First-principles data

When Li2BiNbO6 [Amm2] (uniaxial [010] strain of -3%) is calculated with DFT-PBE, the cell volume per atom is 15 Å³ per atom.

In the lab, TiN (Fm-3m) shows a C44 of 163 GPa (cubic), a Poisson's ratio of 0.23 (298 K), a longitudinal speed of sound of 9.4 km/s (Brillouin scattering), a transverse speed of sound of 5.72 km/s (Brillouin scattering) and a Debye temperature of 650 K. When rock-salt TiN [Fm-3m] is calculated with PBE+rVV10L, the single-crystal elastic constant C44 is 164.0 GPa, the Voigt-Reuss-Hill Poisson ratio ν_VRH is 0.229, the longitudinal acoustic velocity (polycrystalline average) is 10.02 km/s, the polycrystalline transverse sound velocity is 5.946 km/s and the Debye temperature ΘD from the average sound velocity is 924.1 K.

We ran DFT-PBE on Ge4SSeTe2 [Pmm2] and found that its theoretical energy gap is 0.2 eV.

We ran DFT-PBEsol on Sn2GeSi5 [R3m] ((100) plane strained biaxially by +2%) and found that its total energy per atom referenced to zero strain is 8.738 meV per atom and its direction-averaged in-plane stress σip (positive for tension) is 2.908 GPa.